gaseous OsOCl2, name: dichlorooxoosmium
functional: r²SCAN-D4//ωB97X-D3(BJ)
E(triplet) − E(singlet): 0.12 eV

gaseous WCp(CO)(NO), name: carbonyl(cyclopentadienyl)(nitrosyl)tungsten
functional: B2GP-PLYP-D3(BJ)//ωB97X-D3(BJ)
remark: a ground state's spin is unsure
E(triplet) − E(singlet): 0.72 eV

gaseous HfBr⁺, singlet, cation of: hafnium monobromide
functional: B2GP-PLYP-D3(BJ)//ωB97X-D3(BJ)
E(triplet) − E(singlet): 0.20 eV

gaseous OsOCl3⁻, singlet, anion of: trichlorooxoosmium
functional: ωB97M-V//ωB97X-D3(BJ)
E(triplet) − E(singlet): 0.40 eV

gaseous TaOCl2⁻, singlet, anion of: dichlorooxotantalum
functional: B2GP-PLYP-D3(BJ)//ωB97X-D3(BJ)
E(triplet) − E(singlet): 0.39 eV

gaseous TiCp(OMe)2⁻, singlet, anion of: (cyclopentadienyl)dimethoxotitanium
functional: B2GP-PLYP-D3(BJ)//ωB97X-D3(BJ)
remark: a ground state's spin is unsure; more diffuse functions might bind the anion more; the ion is at best metastable
E(triplet) − E(singlet): 0.07 eV

gaseous Ir(O2CH)2⁻, singlet, anion of: bis(formato)iridium
functional: PBE0-D3(BJ)//ωB97X-D3(BJ)
remark: a ground state's spin is unsure
E(triplet) − E(singlet): 0.03 eV

gaseous HfClBr, name: bromochlorohafnium
functional: r²SCAN-D4//ωB97X-D3(BJ)
E(triplet) − E(singlet): 0.18 eV

gaseous SOF⁻, singlet, anion of: fluorooxosulfur
functional: B2GP-PLYP-D3(BJ)//ωB97X-D3(BJ)
E(triplet) − E(singlet): 0.37 eV

gaseous VOBr2⁺, singlet, cation of: dibromooxovanadium
functional: r²SCAN-D4//ωB97X-D3(BJ)
E(triplet) − E(singlet): 1.04 eV

gaseous HfCl2, name: hafnium dichloride
functional: PBE0-D3(BJ)//ωB97X-D3(BJ)
E(triplet) − E(singlet): 0.29 eV

gaseous Ir(Me-amd), name: (N,N'-dimethylacetamidinato)iridium
functional: ωB97M-V//ωB97X-D3(BJ)
E(triplet) − E(singlet): 0.27 eV

gaseous Mo(cod)(CO), name: carbonyl(1,5-cyclooctadiene)molybdenum
functional: PBE0-D3(BJ)//ωB97X-D3(BJ)
E(triplet) − E(singlet): 0.14 eV

gaseous CoMe(CO)3, name: tricarbonyl(methyl)cobalt
functional: r²SCAN-D4//ωB97X-D3(BJ)
remark: a ground state's spin is unsure
E(triplet) − E(singlet): 0.47 eV

gaseous Hf(NMe2)⁺, singlet, cation of: (dimethylamido)hafnium
functional: r²SCAN-D4//ωB97X-D3(BJ)
E(triplet) − E(singlet): 0.22 eV

gaseous Zr(NH2)(NMe2), name: amido(dimethylamido)zirconium
functional: r²SCAN-D4//ωB97X-D3(BJ)
remark: a ground state's spin is unsure
E(triplet) − E(singlet): -0.04 eV